Simulation summary

When the reaction RuH(PF3)2* → Ru(PF3)2* + H* on CsCl-type RuSi(110) is calculated with non-spin-polarized r2SCAN+rVV10//rev-vdW-DF2 in VASP (remark: the same calculation in rev-vdW-DF2 missed its lab check; these minima needn't be the lowest), the forward barrier from the local minimum just before the transition state is 0.666 eV and the reverse barrier from the local minimum just after the transition state is 0.019 eV. We ran non-spin-polarized r2SCAN+rVV10//rev-vdW-DF2 on the reaction CH3OH* + F* → CH3O* + HF* on the Mo(110) surface (remark: the same calculation in rev-vdW-DF2 missed its lab check; these minima needn't be the lowest) and found that its forward barrier from the local minimum just before the transition state is 0.632 eV and its reverse barrier from the local minimum just after the transition state is 0.297 eV. When CCHCHCHCHCO* dissociation into CHCHCHCHC* and CO* on Rh(111) is calculated with non-spin-polarized r2SCAN+rVV10//rev-vdW-DF2 (remark: the same calculation in rev-vdW-DF2 missed its lab check; these minima needn't be the lowest), the forward barrier from the local minimum just before the transition state is 0.234 eV and the reverse barrier from the local minimum just after the transition state is 1.558 eV. When the reaction TaCl3* → TaCl2* + Cl* on ε-TaN(10-11) is calculated with non-spin-polarized r2SCAN+rVV10//rev-vdW-DF2 in VASP (remark: the same calculation in rev-vdW-DF2 missed its lab check; these minima needn't be the lowest), the forward barrier from the local minimum just before the transition state is 0.100 eV and the reverse barrier from the local minimum just after the transition state is 0.652 eV. When SiHBr* → SiBr* + H* on ZrSi2(021) is calculated with non-spin-polarized r2SCAN+rVV10//rev-vdW-DF2 in VASP (remark: the same calculation in rev-vdW-DF2 missed its lab check; these minima needn't be the lowest), the forward barrier from the local minimum just before the transition state is 0.273 eV and the reverse barrier from the local minimum just after the transition state is 0.189 eV. We ran non-spin-polarized r2SCAN+rVV10//rev-vdW-DF2 in VASP on CH3CH2CH3* → CH3CH2CH2* + H* on NbSi2(10-12) (remark: the same calculation in rev-vdW-DF2 missed its lab check; these minima needn't be the lowest) and found that its forward barrier from the local minimum just before the transition state is 1.221 eV and its reverse barrier from the local minimum just after the transition state is 1.026 eV. When CH2CHCH* → CHCHCH* + H* on IrAl(110) is calculated with non-spin-polarized r2SCAN+rVV10//rev-vdW-DF2 in VASP (remark: the same calculation in rev-vdW-DF2 missed its lab check; these minima needn't be the lowest), the forward barrier from the local minimum just before the transition state is 0.293 eV and the reverse barrier from the local minimum just after the transition state is 0.363 eV. When the reaction N(CH3)2* → CH3NCH2* + H* on C54-TiSi2(111) is calculated with non-spin-polarized r2SCAN+rVV10//rev-vdW-DF2 in VASP (remark: the same calculation in rev-vdW-DF2 missed its lab check; these minima needn't be the lowest), the forward barrier from the local minimum just before the transition state is 1.286 eV and the reverse barrier from the local minimum just after the transition state is 0.753 eV. We ran non-spin-polarized r2SCAN+rVV10//rev-vdW-DF2 in VASP on the reaction CHC* → CH* + C* on γ-TiAl(110) (remark: the same calculation in rev-vdW-DF2 missed its lab check; these minima needn't be the lowest) and found that its forward barrier from the local minimum just before the transition state is 0.980 eV and its reverse barrier from the local minimum just after the transition state is 1.128 eV. We ran non-spin-polarized r2SCAN+rVV10//rev-vdW-DF2 in VASP on the reaction N2* → 2 N* on Al3Ti(110) (remark: the same calculation in rev-vdW-DF2 missed its lab check; these minima needn't be the lowest) and found that its forward barrier from the local minimum just before the transition state is 0.320 eV and its reverse barrier from the local minimum just after the transition state is 2.321 eV. We ran non-spin-polarized r2SCAN+rVV10//rev-vdW-DF2 on Al(CH3)2ClF* dissociation into Al(CH3)ClF* and CH3* on the Al3Ta(110) surface (remark: the same calculation in rev-vdW-DF2 missed its lab check; these minima needn't be the lowest) and found that its forward barrier from the local minimum just before the transition state is 0.507 eV and its reverse barrier from the local minimum just after the transition state is 1.079 eV. When the step from cyclo[CH(O)CHCHCHCHCH]* and O* (initial state) to cyclo[CCHCH(O)CHCHCH]* and OH* (final state) on the Ir(111) facet is calculated with non-spin-polarized r2SCAN+rVV10//rev-vdW-DF2 in VASP (remark: the same calculation in rev-vdW-DF2 missed its lab check; these minima needn't be the lowest), the forward barrier from the local minimum just before the transition state is 1.741 eV and the reverse barrier from the local minimum just after the transition state is 0.882 eV. We ran non-spin-polarized r2SCAN+rVV10//rev-vdW-DF2 on the reaction CH2CO* → CH2* + CO* on CoSi2(111) (remark: the same calculation in rev-vdW-DF2 missed its lab check; these minima needn't be the lowest) and found that its forward barrier from the local minimum just before the transition state is 0.480 eV and its reverse barrier from the local minimum just after the transition state is 1.257 eV. When the reaction Ru(acac)* + H* → Ru* + Hacac* on Ru(0001) (Hacac: acetylacetone (enol), acac: acetylacetonate) is calculated with non-spin-polarized r2SCAN+rVV10//rev-vdW-DF2 in VASP (remark: the same calculation in rev-vdW-DF2 missed its lab check; these minima needn't be the lowest), the forward barrier from the local minimum just before the transition state is 1.470 eV and the reverse barrier from the local minimum just after the transition state is 0.253 eV. When the reaction Pt(MeCp)(CH3)2* → Pt(CH3)2* + (MeCp)* on PtSi(011) is calculated with non-spin-polarized r2SCAN+rVV10//rev-vdW-DF2 (remark: the same calculation in rev-vdW-DF2 missed its lab check; these minima needn't be the lowest), the forward barrier from the local minimum just before the transition state is 0.031 eV and the reverse barrier from the local minimum just after the transition state is 1.162 eV. We ran non-spin-polarized r2SCAN+rVV10//rev-vdW-DF2 in VASP on the reaction Al(CH3CH(CH2)CH3)Cl* → Al(CH3CH(CH2)CH3)* + Cl* on Al3Sc(111) (remark: the same calculation in rev-vdW-DF2 missed its lab check; these minima needn't be the lowest) and found that its forward barrier from the local minimum just before the transition state is 0.171 eV and its reverse barrier from the local minimum just after the transition state is 0.028 eV. When the reaction CH2OH* → CHOH* + H* on CoAl(110) is calculated with non-spin-polarized r2SCAN+rVV10//rev-vdW-DF2 in VASP (remark: the same calculation in rev-vdW-DF2 missed its lab check; these minima needn't be the lowest), the forward barrier from the local minimum just before the transition state is 0.203 eV and the reverse barrier from the local minimum just after the transition state is 0.474 eV. We ran non-spin-polarized r2SCAN+rVV10//rev-vdW-DF2 on the reaction CH3O* → CH3* + O* on RhAl(110) (remark: the same calculation in rev-vdW-DF2 missed its lab check; these minima needn't be the lowest) and found that its forward barrier from the local minimum just before the transition state is 1.316 eV and its reverse barrier from the local minimum just after the transition state is 1.426 eV. We ran non-spin-polarized r2SCAN+rVV10//rev-vdW-DF2 on CHC(C)OH* → CHC(C)O* + H* on Cu(111) (remark: the same calculation in rev-vdW-DF2 missed its lab check; these minima needn't be the lowest) and found that its forward barrier from the local minimum just before the transition state is 1.792 eV and its reverse barrier from the local minimum just after the transition state is 0.963 eV. We ran non-spin-polarized r2SCAN+rVV10//rev-vdW-DF2 on CH2CHCH* → CHCHCH* + H* on TiN(100) (remark: the same calculation in rev-vdW-DF2 missed its lab check; these minima needn't be the lowest) and found that its forward barrier from the local minimum just before the transition state is 0.934 eV and its reverse barrier from the local minimum just after the transition state is 0.172 eV. When SiI2* → SiI* + I* on CoSi(100) is calculated with non-spin-polarized r2SCAN+rVV10//rev-vdW-DF2 in VASP (remark: the same calculation in rev-vdW-DF2 missed its lab check; these minima needn't be the lowest), the forward barrier from the local minimum just before the transition state is 0.254 eV and the reverse barrier from the local minimum just after the transition state is 0.081 eV. When the reaction CH3CH* → CH3C* + H* on δ-Ni2Si(100) is calculated with non-spin-polarized r2SCAN+rVV10//rev-vdW-DF2 in VASP (remark: the same calculation in rev-vdW-DF2 missed its lab check; these minima needn't be the lowest), the forward barrier from the local minimum just before the transition state is 0.396 eV and the reverse barrier from the local minimum just after the transition state is 0.090 eV. We ran non-spin-polarized r2SCAN+rVV10//rev-vdW-DF2 in VASP on the reaction SiHCl2* → SiCl2* + H* on tetragonal WSi2(112) (remark: the same calculation in rev-vdW-DF2 missed its lab check; these minima needn't be the lowest) and found that its forward barrier from the local minimum just before the transition state is 0.589 eV and its reverse barrier from the local minimum just after the transition state is 0.841 eV. When the reaction CH3CHNCH3* → CH3CNCH3* + H* on MnP-type RhSi(011) is calculated with non-spin-polarized r2SCAN+rVV10//rev-vdW-DF2 (remark: the same calculation in rev-vdW-DF2 missed its lab check; these minima needn't be the lowest), the forward barrier from the local minimum just before the transition state is 0.334 eV and the reverse barrier from the local minimum just after the transition state is 0.924 eV. When the reaction CH3CH2C* → CH3CHC* + H* on tetragonal MoSi2(112) is calculated with non-spin-polarized r2SCAN+rVV10//rev-vdW-DF2 (remark: the same calculation in rev-vdW-DF2 missed its lab check; these minima needn't be the lowest), the forward barrier from the local minimum just before the transition state is 1.218 eV and the reverse barrier from the local minimum just after the transition state is 1.151 eV. When the reaction cyclo[CH(SiCl)CHCHCHCH]* → (Cp)* + SiCl* on TaSi2(10-12) is calculated with non-spin-polarized r2SCAN+rVV10//rev-vdW-DF2 in VASP (remark: the same calculation in rev-vdW-DF2 missed its lab check; these minima needn't be the lowest), the forward barrier from the local minimum just before the transition state is 0.185 eV and the reverse barrier from the local minimum just after the transition state is 0.130 eV.